compound, space group, system, theory, result
Hg3SeS2, Cc, interstitial O (O_i), "the study of a defect (r²SCAN+rVV10, against HSE06's band edges)", "energy of formation of the defect with the Fermi energy at the gap centre, in the growth limit that favours it 1.37 eV; interstitial formation energy at mid-gap (elemental reference) -0.29 eV"
In3AgSb2Te2, P-4m2, interstitial Co (Co_i), "the study of a defect (r²SCAN+rVV10, against HSE06's band edges)", "energy of formation of the defect with the Fermi energy at the gap centre, in the growth limit that favours it 2.07 eV; interstitial formation energy at mid-gap (elemental reference) 1.46 eV"
pyrochlore Ta2Cd2O7, -, interstitial Ga (Ga_i), "the study of a defect (r²SCAN, against HSE06's band edges)", "energy of formation of the defect with the Fermi energy at the gap centre, in the growth limit that favours it -1.34 eV; interstitial formation energy at mid-gap (elemental reference) -2.39 eV"
Bi2Sr2Se5, P-3m1, interstitial Cl (Cl_i), "the study of a defect (r²SCAN+rVV10, against HSE06's band edges)", "energy of formation of the defect with the Fermi energy at the gap centre, in the growth limit that favours it 2.27 eV; interstitial formation energy at mid-gap (elemental reference) 0.22 eV"
GaAgTeS, Cc, Mg-on-Ga substitution (MgGa), "the study of a defect (r²SCAN+rVV10, against HSE06's band edges)", "energy of formation of the defect with the Fermi energy at the gap centre, in the growth limit that favours it 0.82 eV"
α-Cs2MoO4, Pnma, interstitial H, "the study of a defect (r²SCAN, against HSE06's band edges)", "energy of formation of the defect with the Fermi energy at the gap centre, in the growth limit that favours it 0.63 eV"
β-SiB3, -, Al-on-Si substitution (AlSi), "the study of a defect (r²SCAN, against HSE06's band edges)", "energy of formation of the defect with the Fermi energy at the gap centre, in the growth limit that favours it 1.28 eV"
Al2Ge2O7, C2/c, interstitial Au (Au_i), "the study of a defect (r²SCAN, against HSE06's band edges, with one trapped carrier's self-interaction removed)", "energy of formation of the defect with the Fermi energy at the gap centre, in the growth limit that favours it 2.74 eV; Au_i formation energy (E_F at midgap, elemental Au reference) 2.74 eV"
Ag2GeS3, Cmc21, Cr on Ge's site, "the study of a defect (r²SCAN, against HSE06's band edges)", "energy of formation of the defect with the Fermi energy at the gap centre, in the growth limit that favours it 0.95 eV; defect formation energy at mid-gap on the lowest-energy site under the most favorable growth conditions 0.95 eV"
rhombohedral BiAlO3, R3c, interstitial Cu, "the study of a defect (r²SCAN, against HSE06's band edges)", "energy of formation of the defect with the Fermi energy at the gap centre, in the growth limit that favours it 2.65 eV; Cu_i formation energy (E_F at midgap, elemental Cu reference) 2.65 eV"
spinel ZnLi2Cl4, -, interstitial H (H_i), "the study of a defect (r²SCAN, against HSE06's band edges)", "energy of formation of the defect with the Fermi energy at the gap centre, in the growth limit that favours it 1.80 eV"
SnMgCu2Te4, I-42m, interstitial Cl (Cl_i), "the study of a defect (r²SCAN+rVV10, against HSE06's band edges)", "energy of formation of the defect with the Fermi energy at the gap centre, in the growth limit that favours it 2.60 eV; interstitial formation energy at mid-gap (elemental reference) 0.24 eV"
CdCu2GeTe3Se, Cm, interstitial S (S_i), "the study of a defect (r²SCAN+rVV10, against HSE06's band edges)", "energy of formation of the defect with the Fermi energy at the gap centre, in the growth limit that favours it 1.87 eV; interstitial formation energy at mid-gap (elemental reference) 1.24 eV"
Cd2HgTe3, Cc, interstitial Al (Al_i), "the study of a defect (r²SCAN+rVV10, against HSE06's band edges)", "energy of formation of the defect with the Fermi energy at the gap centre, in the growth limit that favours it 1.85 eV; interstitial formation energy at mid-gap (elemental reference) 0.91 eV"
SnCdSbP, Cc, Pd-on-Sn substitution (PdSn), "the study of a defect (r²SCAN+rVV10, against HSE06's band edges)", "energy of formation of the defect with the Fermi energy at the gap centre, in the growth limit that favours it 2.18 eV"
ZnMg2O3, P-3m1, interstitial S (S_i), "the study of a defect (r²SCAN, against HSE06's band edges)", "energy of formation of the defect with the Fermi energy at the gap centre, in the growth limit that favours it 6.13 eV; interstitial formation energy at mid-gap (elemental reference) 5.41 eV"